At the CAM-B3LYP level, orthorhombic Sb2S3 (+1.5% shear, axes [001] and [010]) shows a calculated smallest direct gap of 4.516 eV. When unstrained Sb2S3 (Pnma) is measured, the smallest direct gap is 1.72 eV (single crystal, optical absorption).

At the HSE06+D3 level, triclinic Na2H16SO12 (P-1, No. 2) ((001) biaxial strain, ε = +0.75%) shows an electron effective mass of 0.52 m_e.

According to r2SCAN meta-GGA, tetragonal Sc2Ru4GaSn (P4/mmm, No. 123) has a density of 9.075 g/cm³, a mean distance to the nearest neighbour of 2.710 Å, a lattice constant a of 4.458 Å, a lattice constant c of 6.286 Å and a mean distance from the Sn site to its 8 nearest neighbours of 2.762 Å.

According to PET-MAD-S 1.6+D3(BJ) (machine-learned potential), C46H54Si2 (P-1) has a lowest optical phonon at the zone centre (negative if imaginary) of 31.09 cm⁻¹.

According to DFT (PBEsol), Ag3InP2O8 (C2/m) (+3% biaxial strain in the (001) plane, other dimensions held) has an electron effective mass of 0.43 m_e.

According to r2SCAN+rVV10, RhSeBr (P3m1) has a volume of 22.3 Å³/atom.

According to PBEsol+DMFT, cubic WNi7 (Fm-3m, No. 225) has a largest lasting moment of a d shell in the paramagnet of 0.468 μB, a largest instantaneous moment of a d shell of 1.038 μB and a mass enhancement of the quasiparticles of 1.911.

According to WC, orthorhombic YLuTa2N4O2 (Fmm2, No. 42) has an electron effective mass of 0.44 m_e.

According to Stillinger-Weber (force field), Cd7ZnS7Se (R3m) has a lowest optical phonon at the zone centre (negative if imaginary) of 33.57 cm⁻¹.

At the PET-OMat-S (machine-learned potential) level, orthorhombic La4Au3Ge (Pmm2, No. 25) shows a shear modulus (Hill average) of 13.87 GPa, a Young's modulus (Hill average) of 38.62 GPa, a Poisson's ratio (Hill average) of 0.392, a longitudinal speed of sound in a polycrystal of 2.943 km/s, a transverse speed of sound in a polycrystal of 1.239 km/s and an elastic Debye temperature of 137.3 K.

According to HSE06 hybrid DFT, hexagonal CsY2TlTe4 (P-6m2, No. 187) ((0001) biaxial strain, ε = +1.2%) has a strain normal to the (0001) plane of -0.819 %.

At the DFT (PBEsol) level, tetragonal MnTiMoCo (P4mm, No. 99) shows a formation energy of -0.12 eV/atom.